[RPBE + a Boltzmann size-effect model] rock-salt NbC in Fm-3m, averaged over orientations, single crystal with fully diffuse surfaces (remark: not checked against measurements; its bulk resistivity comes from a calculation that missed its lab check): ρ_film (5 nm, 295 K) = 29.6 μΩ-cm, ρ_film (10 nm, 295 K) = 25.8 μΩ-cm, ρ_film (20 nm, 295 K) = 24.1 μΩ-cm, ρ_film (50 nm, 295 K) = 23.1 μΩ-cm
[ωB97M-V//ωB97X-D3(BJ)] gas-phase dissociation [(InF3)2]⁻ (rearranged) → InF3⁻ + InF3 (remark: not checked against measurements): E_diss at 0 K = 2.65 eV
[r2SCAN] low-density a-InGaZnO4 (ρ = 5.24 g/cm³), O atom (bonded to 1 Ga and 2 Zn; to 1 In, 1 Ga and 1 Zn without the defect; 3.14 Å from the defect) at interstitial H (charge -1; as a hydroxyl; nearest metals Zn at 2.4 Å, Zn at 2.5 Å, Zn at 2.6 Å, In at 3.1 Å and Ga at 3.3 Å) (remark: such values missed their lab check; a learned potential made the glass; metals trap two of the electrons, and in HSE06 such forms are almost never as stable as charge +1; includes a lasting rearrangement of the glass): ¹⁷O QCC (C_Q) = 5.52 MHz, electric-field-gradient (EFG) asymmetry η = 0.40
[r2SCAN+rVV10] pristine W(110), HfCl4 adsorbed on a full inhibitor layer of acetylacetone (enol) (bound by Hacac → C5H7O2* + ½ H2; 2.7 per nm²), less one molecule per cell,, 1.48 nm² cell (remark: not checked against measurements): E_ads of the molecule (negative = bound) = -3.00 eV